Computed values

crystal	symmetry	case	functional	remark	result	experiment
C$_5$H$_5$FAtN	#11	-	HSE06+D3	-	calculated direct band gap 2.742 eV	-
KYbBr$_3$	#221	-	HSE06	4f levels left out	calculated direct band gap 5.362 eV; isotropic shear modulus μ (Hill approximation) 11.63 GPa; VRH Young's modulus 29.81 GPa; elastic tensor component C$_{11}$ 53.13 GPa; elastic tensor component C$_{12}$ 7.55 GPa; elastic tensor component C$_{44}$ 7.15 GPa	-
ZnS	#63	-	DD-RSH-CAM	-	calculated direct band gap 3.613 eV	ZnS (sphalerite, F-43m): band gap = 3.6 eV
ScInS2	P63/mmc	+0.5% biaxial strain in the (10-10) plane	LDA	-	calculated direct band gap 1.331 eV	-
ZnB2SiO6	R-3	-	AM05+SOC	-	calculated direct band gap 5.313 eV	-
MgLa$_2$SiO$_6$	#148	-	WC	-	calculated direct band gap 4.160 eV	-
CO$_2$-III	-	at 8 gigapascals	HSE06+D3	-	calculated direct band gap 9.244 eV; hole conductivity effective mass (directional harmonic mean) 1.909 mₑ	-
PbI$_4$	#121	-	HSE06+D3	-	calculated direct band gap 1.918 eV	-
Mg$_2$Zn$_3$O$_5$	#44	(001)-plane biaxial strain: -4.5%	HSE06@PBE	-	calculated direct band gap 3.367 eV	Zn0.6Mg0.4O (alloy, wurtzite, P63mc): optical gap = 4.35 eV (film, 298 K, direct-gap plot, excitonic edge, barrier layer, optical transmittance)
HfZrSe$_2$Te$_2$	#8	-	HSE06+D3(BJ)	doubtful	calculated direct band gap 0.247 eV	-
Sr$_2$NiPtO$_6$	#164	at the lattice parameters of Ba$_2$NiPtO$_6$	DD-PBE0	-	calculated direct band gap 2.825 eV	-
C5H10CdN4O4S2	P212121	-	HSE06+D3(BJ)	-	calculated direct band gap 5.281 eV	-